{"formula": "wurtzite indium(III) nitride", "sg": "P6₃mc", "case": "W_{In} defect, q = +3, w/o free-carrier scattering, directional avg.", "xc": "PBEsol (partly with r2SCAN force constants) + T-matrix and Boltzmann transport", "remark": "the same calculation in r2SCAN missed its lab check on dopants that give free carriers; the defect's scattering is probably a little low; from a small supercell, whose images affect the defect strongly; the host's gap nearly or wholly closes in this functional", "threshold defect concentration (lowering the lattice thermal conductivity at 300 K by 10%) [cm⁻³]": 3.9e+18, "threshold defect concentration (lowering the lattice thermal conductivity at 300 K by 50%) [cm⁻³]": 6.8e+19}
{"formula": "lanthana", "sg": "P3̄m1", "case": "A-type phase, stretched along [21̄1̄0] under uniaxial stress", "xc": "r2SCAN meta-GGA", "Young's modulus (at small strain) [GPa]": 87}
{"formula": "F⁻-induced Si–N bond scission in Si(NH₂)F₂-N(SiH₃)₂ (a cluster representing silicon nitride) in water", "case": "1 M etchant, 3 more waters treated explicitly, associative channel", "xc": "ωB97M-V/C-PCM//B3LYP-D4", "remark": "this method missed its lab check", "Gibbs energy of the fourth transition state relative to the separated reactants (Si-N breaks and H transfer, 25 °C) [kJ/mol]": 31.9}
{"formula": "inward diffusion of F at the Si-terminated TaSi2(10-12) surface", "case": "the most weakly bound atom of an adsorbed layer of 4.9 F atoms/nm² (5 per cell), with the others left on the surface, from its most stable site up to 2.15 Å deep to that 2.15 to 4.3 Å deep", "xc": "r2SCAN+rVV10 on rescaled rev-vdW-DF2 geometries", "remark": "not checked against measurements; a host atom moved far off its site; a lower route may have been missed; the saddle leads to a state with a displaced host atom; not the effective barrier, as the route passes a lower minimum that would trap the atom", "energy of the saddle point relative to the starting site (without zero-point energy) [eV]": 1.13}
{"formula": "m-hafnia", "case": "Sn_{Hf}–Ti_{Hf} center, charge +1, spin 1/2, about C1 symmetry, nucleus: O with 3 Hf at 2.15 to 2.24 Å and 1 Ti at 2.24 Å, 2.83 Å from the atom with the most spin", "xc": "PBEsol on HSE06 geometries", "isotropic ¹⁷O hyperfine coupling a [MHz]": -1.01, "axial ¹⁷O hyperfine coupling b (A∥ = a + 2b) [MHz]": -2.84, "quadrupole coupling eQVzz/h of ¹⁷O [MHz]": -1.51, "net spin on the atom (in its Voronoi cell) [electrons]": 0.016}
{"formula": "hydroxylated α-Al2O3(0001), with 15.3 bridging OH per nm²", "case": "surface Al atom (bonded to 6 O, and to Al of the adsorbate; 3.1 Å below the adsorbate-free surface's top heavy atom) beside the adsorbed product of the step O-H* + (O)2AlEt* → (O)3Al* + C2H6 (earlier: AlEt3 monomer binds at O-H and loses Et as C2H6, then the grafted group loses Et as C2H6 to another O-H), coverage 0.73 per nm²", "xc": "r2SCAN+rVV10", "remark": "the product may have lower forms", "shortest bond length Al-O [Å]": 1.87, "longest bond length Al-O [Å]": 1.92, "bond length Al-Al (to the adsorbate) [Å]": 2.68}
{"formula": "palladium", "sg": "Fm3̄m", "case": "migration of the iodine interstitial, highest TS for 3D diffusion, I coordination: 8 Pd, off-lattice host Pd", "xc": "r2SCAN meta-GGA", "remark": "run without spin, though r2SCAN would give the crystal moments", "Bader charge of I [e]": 0.54, "Bader volume of I [Å³]": 16.6}
{"formula": "the reaction Al(CH3CH(CH2)CH3)2(Me-amd)* → Al(CH3CH(CH2)CH3)(Me-amd)* + CH3CH(CH2)CH3* on Al/Cu-terminated θ-CuAl2(101)", "case": "Me-amd: N,N'-dimethylacetamidinate", "xc": "RPBE//rev-vdW-DF2", "remark": "the reactant is unbound in this method, so this means little", "activation barrier from the adsorbed reactant [eV]": 0.32}
{"formula": "SiO₂(101) (α-cristobalite, 4.9 single silanols/nm²)", "case": "reaction O-W(NtBu)2(NMe2)* + NH3 → O-W(NtBu)(NH2)(NHtBu)(NMe2)* (addition across a double bond; following O-H* + W(NtBu)2(NMe2)2 → O-W(NtBu)2(NMe2)* + HNMe2; the grafted W is bonded to one O of the surface), 1.63 nm² supercell", "xc": "r2SCAN+rVV10", "highest occupied level of the slab (before the step, relative to vacuum) [eV]": -5.58, "lowest unoccupied level of the slab (before the step, relative to vacuum) [eV]": -1.39, "change in the cell's outward dipole (at the transition state, from the surface before the step) [e Å]": 0.32}
{"formula": "6-monolayer-thick WSe₂ film with AbA/BcB/CaC/AbA/BcB/CaC stacking order", "case": "stacking listed bottom to top, anions in uppercase", "xc": "rev-vdW-DF2", "remark": "not checked against measurements; sensitive to the choice of valence shells", "interlayer binding energy (per interface) [meV/Å²]": 22.50}
{"formula": "interstitial H near the a-La₂O₃/a-SiO₂ interface", "case": "4.0 Å from interface 1 in a-La₂O₃, bonded to 1 O for q = +2 and to 2 La for q = -1, EF at the VBM of a-La₂O₃, relative to H₂ molecules", "xc": "HISS", "remark": "one site in one model; the H stays a proton, with its electrons on the stack's own atoms; a charge may be bound only by the small cell; not checked against measurements", "formation energy (charge 0) [eV]": 0.71}
{"formula": "hydroxylated β-Ga2O3(010), with 5.8 terminal OH and 5.8 bridging OH per nm²", "case": "C atom (in C6H18N3Ti; bonded to 3 H and N; one of 6 alike) of the adsorbed product of the step O-H* + Ti(NMe2)4 → O-Ti(NMe2)3* + HNMe2, coverage 0.73 per nm²", "xc": "r2SCAN+rVV10", "remark": "the product may have lower forms", "shortest bond length C-H [Å]": 1.09, "longest bond length C-H [Å]": 1.10, "bond length C-N [Å]": 1.45, "height above the adsorbate-free surface's top heavy atom [Å]": 2.1}
{"formula": "titanium monocarbide", "sg": "Fm3̄m", "case": "titanium vacancy migration, self-diffusion, rich conditions limited only by precipitation of the pure elements or spontaneous vacancies, not by secondary compounds", "xc": "optB86b-vdW on r2SCAN geometries", "remark": "the same calculation in r2SCAN missed its lab check; a lower path may be missing; diffusion in real samples may be far faster", "activation energy of diffusion with equilibrium vacancies (Ti-rich) [eV]": 9.89, "activation energy of diffusion with equilibrium vacancies (C-rich) [eV]": 9.02}
{"formula": "oxygen vacancy near the a-SiO₂/β-Ga₂O₃(2̄01) interface", "case": "1.0 Å inside β-phase Ga₂O₃ from interface #1", "xc": "r2SCAN meta-GGA", "remark": "one site in one model; a metastable level in HSE06; a nearby site is lower; a lower state of another sort isn't counted; the same calculation in HSE06 missed its lab check", "transition level above valence band of β-Ga2O3 (+2/+1) [eV]": 1.68}
{"formula": "amorphous In-Ga oxide (In:Ga = 1:2)", "case": "O atom (bonded to 3 Ga; 2.71 Å from the defect) at interstitial H (charge -1; as H on metal; nearest metals Ga at 1.6 Å, In at 2.5 Å, Ga at 2.7 Å, Ga at 2.8 Å and In at 3.5 Å)", "xc": "HSE06 on r2SCAN geometries", "remark": "such values missed their lab check; a learned potential made the glass; usually not the lowest form at this charge; includes a lasting rearrangement of the glass", "quadrupole coupling C_Q of ¹⁷O [MHz]": 5.32}
{"formula": "combined attack of HF and H₃O⁺ on an In(OH)F(H₂O)-OIn(OH)₂(H₂O) cluster representing In₂O₃ with In–O bond rupture in aqueous medium", "case": "3 additional explicit water molecules, 1 M preassociated etchant, incoming ligand binds to the metal first", "xc": "LC-ωPBE-D3(BJ)/SMD//B3LYP-D4", "remark": "this method missed its lab check; includes the metal's uptake of water; the metal may hold too few waters; forms with a further bridge, which can be much lower, were left out", "Gibbs energy of the reactant complex relative to the separated reactants (25 °C) [kJ/mol]": -130.0, "Gibbs energy of the first transition state relative to the separated reactants (In-F forms, 25 °C) [kJ/mol]": -102.7, "Gibbs energy of the intermediate relative to the separated reactants (with the bond whole and a new group other than water on the metal, 25 °C) [kJ/mol]": -142.7, "Gibbs energy of the product complex relative to the separated reactants (25 °C) [kJ/mol]": -109.6}
{"formula": "amorphous-phase GeSe", "case": "reaction Ge-Ge + HF → Ge-F + H-Ge of one molecule with one Ge-Ge bond, cleaving one typical 2.5 Å bond, attacked Ge center with 2 Se and 2 Ge ligands, leaving Ge with 2 Se and 2 Ge, angles to the bond at the leaving atom 92°, 99° and 144°", "xc": "PBE0-D3(BJ) on r2SCAN+rVV10 geometries", "remark": "a learned potential made the glass", "calculated gap of the cell at Γ (before the molecule comes) [eV]": 1.97, "calculated gap of the cell at Γ (with the molecule beside it, before it reacts) [eV]": 1.98, "calculated gap of the cell at Γ (at the transition state) [eV]": 2.03, "calculated gap of the cell at Γ (in the product) [eV]": 2.02}
{"formula": "the reaction AlH(N(CH3)2)* → AlH* + N(CH3)2* on Al-terminated NiAl(100)", "xc": "rev-vdW-DF2", "remark": "this method puts whole depositions too far uphill", "reaction energy (each species adsorbed separately) [eV]": -0.25}
{"formula": "H-terminated Si(110) (apart from the reaction site)", "case": "band of the rock of PH2 bonded to Ge (one mode per cell) at the reacting site after the step PH3(g) → PH2* + H* (at two bonded surface atoms (bare Ge and bare Ge)), cell area 1.3 nm²", "xc": "rev-vdW-DF2", "remark": "the product may have lower forms", "harmonic wavenumber [cm-1]": 653}
{"formula": "Ga interstitial in a-La₂O₃", "case": "EF at midgap", "xc": "r2SCAN meta-GGA", "remark": "not checked against measurements; a learned potential made the glass", "most stable charge state [e]": 3}
{"formula": "disilicon dinitride oxide", "sg": "Cmc2₁", "case": "F_{O}–N_{O} center, charge +1, spin 1/2, about Cs symmetry, nucleus: N with 2 Si at 1.70 Å, part of the defect and with the most spin", "xc": "r2SCAN on HSE06 geometries", "quadrupole coupling eQVzz/h of ¹⁴N [MHz]": 5.23, "net spin on the atom (in its Voronoi cell) [electrons]": 0.799}
{"formula": "antimony(III) telluride", "case": "Te recoil, tetradymite structure, 3-fold coordinated by Sb, 140-atom supercell at 0 K, r2SCAN+rVV10 lattice constants, recoil ~3° from [0001̄] and 121° from a bond direction, impact parameter 2.2 Å with the Sb atom 4.8 Å ahead, single trajectory at 11.9 eV recoil energy", "xc": "r2SCAN molecular dynamics", "number of vacant Sb sites left": 0.00, "number of vacant Te sites left": 1, "number of atoms left out of place (interstitial, shifted or on another element's site)": 2, "number of atoms that took a like atom's site": 0.00, "final distance of the struck atom from its site [Å]": 5.6}
{"formula": "bare tetragonal SrTiO3(001), TiO2-ended", "case": "ordered monolayer of the sulfonic acid C18H38O3S (R-SO3H → RSO3* + H*, R = octadecyl, H* on a surface anion), molecular coverage 2.2 nm⁻², 2 per periodic cell", "xc": "rev-vdW-DF2", "number of gauche bonds in the tails [per cell]": 0, "mean number of bonds to the surface [per molecule]": 2, "mean bond length from the molecule's O to the surface's Ti [Å]": 2.07}
{"formula": "C₂H₄ adsorbed on germanium (100)-(2×1) terminated with one Cl per dimer atom", "case": "non-dissociative adsorption, θ = 0.78 nm⁻²", "xc": "rev-vdW-DF2//r2SCAN+rVV10", "remark": "not checked against measurements; at best metastable, as a reacted form is lower in r2SCAN+rVV10", "adsorption energy (negative if bound) [eV]": -0.14}
{"formula": "amorphous In-Zn oxide (In:Zn = 1:2)", "case": "O atom (bonded to 1 In and 3 Zn; 2.64 Å from the defect) at an O vacancy with two H 4.1 and 4.2 Å away (charge 0; as two H on metals; the missing O was bonded to 4 In; the metals nearest to the vacant site are In at 2.3 Å, In at 2.6 Å, In at 2.6 Å, In at 2.8 Å and Zn at 3.0 Å)", "xc": "LAK on r2SCAN geometries", "remark": "such values missed their lab check; a learned potential made the glass; the sign means little, as η is near 1", "quadrupole coupling C_Q of ¹⁷O [MHz]": -1.97}
{"formula": "a-InGaZnO (In:Ga:Zn = 10:1:1)", "case": "O atom (bonded to 3 In at 2.09 to 2.24 Å), melt-quench model no. 5, without defects", "xc": "r2SCAN with semicore states", "remark": "such values missed their lab check; a learned potential made the glass", "quadrupole coupling C_Q of ¹⁷O [MHz]": 3.17}
{"formula": "Mo interstitial in a-ZrSiO₄", "case": "EF at midgap", "xc": "DD-PBE0 on r2SCAN geometries", "remark": "not checked against measurements; a learned potential made the glass; a higher charge may be more stable", "most stable charge state [e]": 3}
{"formula": "layered hexagonal (held flat) ZnO with Cd on 8.33% of the cation sites", "case": "clamped to the wurtzite phase's (0001) plane at +2% biaxial strain, one quasi-random Zn44Cd4O48 cell", "xc": "HSE06 on r2SCAN+rVV10 geometries", "remark": "this method missed its lab check", "calculated band gap (counting any defect levels) [eV]": 2.62}
{"formula": "non-crystalline In-Ga oxide of metal composition In:Ga = 3:1", "case": "In atom (neighbours O at 2.10, 2.20, 2.20, 2.20 and 2.39 Å; H at 1.89 Å; nearest metal In at 3.04 Å; 1.89 Å from the defect) at an O vacancy holding one H (charge +1; as H on metal; the missing O was bonded to 3 In and 1 Ga; nearest metals In at 2.1 Å, In at 2.1 Å, Ga at 2.4 Å, In at 2.6 Å and In at 3.6 Å)", "xc": "LAK on r2SCAN geometries", "remark": "such values missed their lab check, which had only other elements; a learned potential made the glass", "quadrupole coupling C_Q of ¹¹⁵In [MHz]": -86, "field-gradient asymmetry η": 0.42}
{"formula": "cubic yttria", "sg": "Ia3̄", "case": "Si_{Y} defect, Y site with 6 O ligands, mean bond length 2.28 Å, net spin moment 0 μB when the charge is +1 and 1 μB when it is 0", "xc": "DD-r2SCAN", "remark": "one charge is never the lowest (negative U)", "mass-weighted displacement ΔQ between the charge states (+1/0) [amu^½ Å]": 2.62, "largest displacement of an atom between the charge states (+1/0) [Å]": 0.15}
{"formula": "Hf/C co-substituted wurtzite Al₀.₆₇Sc₀.₃₃N (8.33% of cation sites Hf, 8.33% of anion sites C)", "case": "0 GPa, Al₂₈Sc₁₆Hf₄C₄N₄₄ quasirandom supercell, single configuration", "xc": "DFT (PBEsol)", "remark": "the same calculation in r2SCAN+rVV10 missed its lab check", "optical permittivity perpendicular to c": 6.02, "optical permittivity along c": 6.62}
{"formula": "rock salt Al0.67Sc0.33N with As on 8.33% of the anion sites", "case": "0 GPa, Al₃₂Sc₁₆N₄₄As₄ quasirandom supercell, single configuration", "xc": "HSE06 on r2SCAN+rVV10 geometries", "remark": "the same calculation in r2SCAN+rVV10 missed its lab check", "energy relative to the wurtzite phase [meV per formula unit]": 250.5}